DFT results

formula & space group & system & theory & remark & result \\
\hline
tetragonal (P42/nmc) HfO2 with Y on 6.25% of the cation sites, Ce on 3.12% of the cation sites and compensating vacancies on 1.56% of the O sites & - & stress-free, one quasi-random Hf29Y2CeO63 cell & HSE06 on r2SCAN+rVV10 geometries & not checked against measurements & highest filled level relative to the polar Pca21 phase's (aligned at the anions) -0.10 eV; lowest empty level relative to the polar Pca21 phase's (aligned at the anions) 0.31 eV \\
elementary step Al(CH₃CH(CH₂)CH₃)3* + TiBr₄* → Al(CH₃CH(CH₂)CH₃)3Br* + TiBr₃* over Al₃Ti(110) with Al termination & - & - & optB88-vdW//rev-vdW-DF2 & this method puts whole depositions too far uphill; the program warned about an electronic state & reaction energy (each species adsorbed separately) 0.07 eV \\
Ni₂YSi₂ & I4/mmm, #139 & - & RPBE & not checked against measurements & squared Drude plasma energy (along a) 18.7 eV²; squared Drude plasma energy (along c) 32.9 eV² \\
C on Si's site near the interface of nitrided SiO2 on 4H-SiC(11-20) & - & 0.9 Å into the 4H-SiC from interface 2, at a site bonded to 1 C + 2 N + 1 O & DFT-HSE06 & one site in one model; this method missed its lab check & effective correlation energy U (charge 0) 3.63 eV; effective correlation energy U (charge -1) 0.20 eV \\